alpha-Al₂O₃ (space group R3̄c), vacancy-C pair (VO–CAl) | HSE06 (remark: C_Al–v_O(-1) can rearrange into a lower defect; C_Al–v_O can rearrange into a lower defect) | transition level above valence band (+1/-1) 4.57 eV | transition level below conduction band (+1/-1) 3.54 eV
CaSi(BO₃)₂ (space group R3̄), B monovacancy (VB) | r²SCAN with HSE06 band edges | transition level above valence band (+3/+2) 0.11 eV | transition level below conduction band (+3/+2) 7.74 eV | transition level above valence band (+2/+1) 1.30 eV | transition level below conduction band (+2/+1) 6.55 eV | transition level above valence band (+1/-1) 2.99 eV | transition level below conduction band (+1/-1) 4.86 eV